Calculated properties

HSE06 hybrid DFT predicts that a neutral Li interstitial in NaAcTe2 (space group R-3m) (28-atom cell) has a computed widest gap near the Fermi level of 2.056 eV and a largest spin moment on one atom of 0.090 μB.

r2SCAN meta-GGA gives Sc₂SbTe (space group R-3m) a lattice constant a of 4.157 Å and a lattice constant c of 20.49 Å.

GGA-PBEsol gives a neutral indium vacancy (site 2 of 5) in In₂PAs (space group Pmm2) (calculated in a cell of 32 atoms) (remark: doubtful: the moment doesn't fit the electron count, so bands are partly filled on this k-mesh) a computed gap between filled and empty levels of 0.000 eV.

r2SCAN meta-GGA predicts that Si₃Ge₂C₃ (space group C2) has a density of 4.170 g/cm³, a mean distance to the nearest neighbour of 1.984 Å, a lattice constant a of 10.47 Å, a lattice constant b of 4.741 Å, a lattice constant c of 4.743 Å and a β of the conventional cell of 116.0 °.

r2SCAN meta-GGA predicts that NbWB(100) surface (space group Cmcm) (8.1 Å thick film) has a mean distance to the nearest neighbour of 2.226 Å, a distance between the film's outermost nuclei of 6.404 Å and a shortest distance between two atoms of 1.793 Å.

GGA-PBEsol gives a neutral Ta-on-Cu antisite in Rb2CuTaS4 (space group Fddd) (32-atom cell, from the pure elements) a defect formation energy of 1.0 eV.

DFT-LDA gives the (11-20) surface of Al2AsSb (space group P3m1) (6.3 Å film) an electron affinity of 4.7 eV.

PBEsol+SOC gives PrFe₂Si₂ (space group I4/mmm) (remark: doubtful: the run may have ended in a false, metastable or unconverged electronic or spin state) a net moment of 0.0 μB per atom.